First-principles data

m-HfO₂, Tc incorporated on the Hf sublattice, charge 0, spin 3/2, about C1 symmetry, nucleus: O with 1 Tc at 2.13 Å and 3 Hf at 2.15 to 2.27 Å, 2.13 Å from the atom with the most spin
functional: hybrid DFT (HSE06)
isotropic ¹⁷O HFCC: -3.69 MHz
electron–nuclear dipolar coupling constant T for ¹⁷O (A∥ = A_iso + 2T): 1.75 MHz
¹⁷O quadrupolar coupling constant CQ: -1.87 MHz
asymmetry parameter of the electric-field-gradient (EFG) tensor: 0.33
Voronoi atomic spin population ρ: 0.057 electrons
PAW-sphere s spin population of the atom: 0.001 electrons

Cu (No. 225), antimony impurity atom on the (111) facet, close-packed B step (triangular riser) of the non-reconstructed (332) vicinal face, 11.7 Å terrace width, Sb line density 1 per 7.6 Å of step
functional: RPBE on rescaled PBEsol geometries
remark: the same calculation in r2SCAN+rVV10 missed its lab check; sensitive to the k-mesh
step binding energy (most stable step site vs. most stable terrace site, positive if the step is favored): 0.38 eV
ΔE_step per unit step length (Sb, terrace → step): -49 meV/Å
log₁₀ of the step/terrace Boltzmann population ratio per site at 25 °C (lowest-energy site of each, dilute limit): 6.4
log₁₀ of the step/terrace Boltzmann population ratio per site at 200 °C (lowest-energy site of each, dilute limit): 4.0
log₁₀ of the step/terrace Boltzmann population ratio per site at 400 °C (lowest-energy site of each, dilute limit): 2.8

a-InGaZnO (In:Ga:Zn = 5:1:6) with one O atom replaced by F, on an O site originally bonded to Zn (1.97 Å), In (2.05 Å), In (2.12 Å), Zn (2.33 Å), EF at the CBM, referenced to ½F₂ and ½O₂
functional: HISS
remark: a learned potential made the glass; not checked against measurements; one site in one model; includes a lasting rearrangement of the glass
formation energy in charge state +1: -0.82 eV

shorted capacitor of wurtzite Al0.67Sc0.33N (0001) on Ti-ended TiN(111) and under W(110), 8 cation planes thick, ordered alloy with zigzag chains of the rarer cation, rock-salt TiN and bcc W strained to fit the film, abrupt single-domain model, polarized away from the top interface
functional: r2SCAN+rVV10
remark: not checked against measurements; the bottom electrode is strained by up to 5.6%
P⊥ (E = 0, mid-film structure, vs. layered hexagonal): 110.9 μC/cm²
electric displacement field at the center of the film: 113.1 μC/cm²
mid-film strain along the film normal, referenced to bulk with identical in-plane lattice constants: 0.5 %

amorphous In-Ga-Zn-O (In:Ga:Zn = 1:4:1), O atom (bonded to 1 In, 2 Ga and 1 Zn; 3.30 Å from the defect) at interstitial H (charge +1; as a hydroxyl; nearest metals Zn at 2.4 Å, Ga at 2.6 Å, In at 2.7 Å, Ga at 2.9 Å and Ga at 3.3 Å)
functional: DFT (r2SCAN)
remark: not checked against measurements; a learned potential made the glass; without the cell's charged background, about 0.2 eV higher per unit of positive charge; with the core hole its sign may differ
initial-state O 1s core-level shift (CLS) from the mean O binding energy in the defect-free film: 0.38 eV
O 1s binding energy shift in the initial-state approximation, relative to the same atom without the defect: 0.04 eV

hexagonal La2O3 (P-3m1), interstitial O next to interstitial O, charge -2, at a 6-fold site of O, C1 symmetry, local vibrational mode: the 6th highest of 6, mostly of atoms other than the defect's O and O
functional: DFT (r2SCAN)
remark: may lie within the host's longitudinal optical band
fraction of the mode's kinetic energy on an O atom 2.66 Å from the defect O (larger fraction of 2 such atoms): 0.24
squared mass-weighted eigenvector weight on an O at 2.65 Å from the defect's O, largest of the 4 O atoms at that distance: 0.20
fraction of the mode's kinetic energy on the 2nd-highest of the 4 O atoms 2.65 Å from the defect's O: 0.06
fraction of the mode's kinetic energy on the defect O atom nearest to La: 0.04
mode kinetic-energy share on an O at 2.65 Å from the defect O, the 3rd greatest among 4 such sites: 0.04
fraction of the mode's kinetic energy on an O atom 2.66 Å from the defect O (smaller fraction of 2 such atoms): 0.02

α-quartz GeO₂, Mg incorporated on the Ge sublattice, spin-polarized, total moment 0 μB at charge state 0 and 1 μB at charge state -1, not the lowest-energy structure but a metastable one at charge state -1
functional: DFT (r2SCAN)
remark: it has rearranged away from the named sites; one vibration describes it poorly; from an extrapolated curve; such values missed their lab check
HR factor, q = -1, starting at the q = 0 geometry: 71

amorphous InGaO_x (In/Ga = 1/2), In atom (bonded to 6 O; 2.87 Å from the defect) at interstitial H (charge -1; as a hydroxyl; nearest metals Ga at 2.4 Å, Ga at 2.5 Å, Ga at 2.6 Å, Ga at 2.6 Å and In at 2.8 Å)
functional: LAK on r2SCAN geometries
remark: such values missed their lab check, which had only other elements; a learned potential made the glass; metals trap two of the electrons, and in HSE06 such forms are almost never as stable as charge +1; includes a lasting rearrangement of the glass; the sign means little, as η is near 1
¹¹⁵In NMR quadrupolar coupling parameter C_Q: -118 MHz

gaseous MoO2(NH2)(iPr-amd), name: amido(N,N'-diisopropylacetamidinato)dioxomolybdenum
functional: binary-encounter-Bethe (BEB) theory on G0W0 levels//ωB97X-D3(BJ)
remark: not checked against measurements
peak total electron-impact ionisation cross-section: 37.8 Å²
incident electron energy at maximum ionization cross section: 78 eV

α-cristobalite SiO2(101) with 4.9 single silanols per nm², band of the O-H stretch of OH bonded to Al and Si (mixed with the O-H stretch of weakly hydrogen-bonded OH bonded to Si; one mode per cell) at the reacting site after the step O-SiMe3* + Al2Me6 → O-Al2Me5* + SiMe4 (earlier: SiMe3(NMe2) binds at O-H and loses NMe2 as HNMe2), 1.6 nm² cell
functional: rev-vdW-DF2
remark: not checked against measurements; the product may have lower forms
surface-normal component of the infrared intensity per cell: 5.9 km/mol

amorphous InGaZnO₄, O atom (bonded to 1 In and 2 Ga; 2.56 Å from the defect) at an O vacancy holding one H (charge -1; as H on metal; the missing O was bonded to 1 In, 1 Ga and 1 Zn; nearest metals Ga at 1.7 Å, Zn at 1.7 Å, In at 2.4 Å, Ga at 2.6 Å and In at 2.9 Å)
functional: HSE06 on r2SCAN geometries
remark: such values missed their lab check; a learned potential made the glass; it may ionize in a larger cell; metals trap two of the electrons, and in HSE06 such forms are almost never as stable as charge +1
¹⁷O C_Q: 5.83 MHz

initially bare α-Al2O3(0001), after replacing 5.1 O per nm² by S, 1.37 nm² surface cell
functional: r2SCAN+rVV10
remark: a rebuilt layer, which a real surface needn't reach
number of cleaved back bonds in the supercell: 4

gas-phase reaction Sc(OMe)3 + NH3 → Sc(NH2)(OMe)2 + MeOH
functional: transition-state theory on ωB97M(2)//PBE0-D3(BJ)
remark: not checked against measurements; the saddle lies below the separated products; the reactants first form a complex; the barrier from the reactants' complex may be much higher
common logarithm of the pseudo-unimolecular rate constant in s⁻¹ at 200 °C with the co-reactant at 100 Pa: -0.4
common logarithm of the pseudo-unimolecular rate constant in s⁻¹ at 300 °C with the co-reactant at 100 Pa: 1.1

transition state of the gas-phase ligand exchange Ti(N(CH3)2)3Cp + SiH2Cl2 → Ti(N(CH3)2)2CpCl + SiH2ClN(CH3)2, singlet pathway
functional: ωB97X-D3(BJ)
Si-N distance (forming bond): 1.89 Å
MBO of the forming Si–N bond: 0.76

Cl substituting for Cu at the coincidence interface of Al-terminated θ-CuAl2(001) with Ti(0001), area per solute 1.08 nm², surface cell ratio 3:15, relative rotation 15°, residual Ti strain 0.1% / -3.6%
functional: DFT (PBEsol)
remark: not checked against measurements; an idealized interface, with no sites tried inside the Ti; the partner has distorted; may depend strongly on the coverage; the interface was relaxed in a higher electronic state; the solute relaxes over 1 Å off that site
segregation energy from its most stable form, off the lattice sites beside an empty Cu site, in bulk CuAl2 (negative if bound) (most stable site): -2.48 eV

amorphous In-Zn oxide (In:Zn = 2:1), In atom (bonded to 5 O; 3.99 Å from the defect) at two interstitial H from a split H2 (charge 0; as one H on metal and a hydroxyl; the metals nearest to either H are Zn at 1.7 Å, In at 2.1 Å, In at 2.6 Å, In at 2.8 Å and In at 2.9 Å)
functional: DFT (r2SCAN)
remark: such values missed their lab check, which had only other elements; a learned potential made the glass
¹¹⁵In NMR quadrupolar coupling parameter C_Q: -200 MHz
EFG tensor asymmetry: 0.23

Si(100)-(2×1), with one Cl on each dimer atom, etch step (*Si)2(*SiCl)SiCl + HCl(g) → (*Si)2SiCl2 + *SiHCl (HCl breaking the Si-Si dimer bond; doped with As; As in place of a subsurface Si, two bonds from the site), 1.18 nm² cell
functional: HSE06-D3(BJ)//r2SCAN+rVV10
remark: r2SCAN+rVV10 missed its lab check on barriers; a lower path may exist; a state is metallic, and so sensitive to the k-mesh; for very heavy doping, and the dopant's effect is uncertain by about 0.1 eV; its electronic state is in doubt
barrier height ΔE‡ above the adsorbed pre-reaction complex: 1.94 eV
barrier height relative to the separated reactants: 1.77 eV
reverse barrier height: 1.81 eV
effective barrier (largest energy rise from an earlier to a later state along the pathway): 1.94 eV

hexagonal GaN, defect pair of Sn incorporated on the Ga sublattice and a F interstitial defect, charge +1, spin 1/2, about C1 symmetry, nucleus: Sn with 4 N at 2.05 to 2.07 Å and 1 F at 2.23 Å, part of the defect, 4.08 Å from the atom with the most spin
functional: DD-PBE0 on HSE06 geometries
Voronoi atomic spin population ρ: 0.000 electrons

β-Si₃N₄, defect pair of B incorporated on the Si sublattice and O incorporated on the N sublattice, at the N site with 3 Si neighbors (average distance 1.74 Å), spin moment 1 μB in the -1 charge state and 0 μB in the -2 charge state, with the -2 charge state in a metastable structure
functional: DD-r2SCAN
remark: one charge is never the lowest (negative U); the pair isn't bound at some charges
configuration-coordinate difference ΔQ between the q = -1 and q = -2 equilibrium geometries: 2.08 amu^½ Å
largest shift in atomic position between the relaxed -1 and -2 charge states: 0.19 Å

amorphous In-Ga-Zn-O (In:Ga:Zn = 3:1:2), Zn atom (bonded to 5 O and 1 H; to 5 O without the defect; 1.81 Å from the defect) at an O vacancy with one H 2.3 Å away (charge -1; as H on metal; the missing O was bonded to 3 In and 1 Ga; the metals nearest to the vacant site are Ga at 1.8 Å, In at 2.1 Å, In at 2.3 Å, In at 2.7 Å and Zn at 3.0 Å)
functional: DFT (r2SCAN)
remark: not checked against measurements; a learned potential made the glass; the structure isn't a minimum in HSE06; it may ionize in a larger cell; metals trap two of the electrons, and in HSE06 such forms are almost never as stable as charge +1; without the cell's charged background, about 0.2 eV higher per unit of positive charge; with the core hole its sign may differ
initial-state Zn 1s core-level shift (CLS) from the mean Zn binding energy in the defect-free film: -0.08 eV
Zn 1s binding energy shift in the initial-state approximation, relative to the same atom without the defect: 0.06 eV

gas-phase formation of SiH₃SiCl₃ and SiCl₃N(CH₃)₂ from SiH₃N(CH₃)₂ and Si₂Cl₆ by silylation
functional: ωB97X-D3(BJ)
Si–N interatomic distance for the bond that reacts in the first reactant: 1.72 Å
first-reactant Mayer bond order for the Si–N bond that undergoes reaction: 1.11
Hirshfeld charge of Si in the first reactant: 0.34 e
Si-Si bond length (reacting bond, second reactant): 2.31 Å
MBO of the reacting Si–Si bond in reactant 2: 0.90
Hirshfeld charge of the reacting Si atom in the second reactant: 0.24 e

BaZrO3 (Pm-3m), cubic perovskite structure, in tension along [100], other stresses relaxed
functional: DFT (r2SCAN)
elastic strain energy per atom under a tensile strain of 1%: 1.3 meV per atom
elastic strain energy per atom under a tensile strain of 2.5%: 7.5 meV per atom

wurtzite AlN (P63mc), C on N's site next to Ca on Al's site, charge -1, spin 1/2, about C3v symmetry, nucleus: N with 3 Al at 1.82 to 1.84 Å and 1 Ca at 2.19 Å, 3.59 Å from the atom with the most spin, mean of 3 alike
functional: DD-PBE0 on HSE06 geometries
¹⁴N isotropic hyperfine coupling constant: 0.44 MHz
axial part b of the ¹⁴N hyperfine interaction (A∥ = a_iso + 2b): 0.31 MHz
¹⁴N NQCC: -1.19 MHz
Voronoi atomic spin population ρ: 0.004 electrons

cubic BAs, defect pair of Si incorporated on the As sublattice and Si incorporated on the B sublattice, ground-state configuration in each charge state
functional: DD-r2SCAN
remark: not checked against measurements
P_min (q = 0), lowest principal value of the elastic dipole tensor Pij (P > 0 for expansion): 10.1 eV
intermediate eigenvalue of the elastic dipole tensor in charge state 0 (positive for lattice expansion): 10.1 eV
elastic dipole tensor, max. principal value (q = 0, > 0 for expansion): 11.3 eV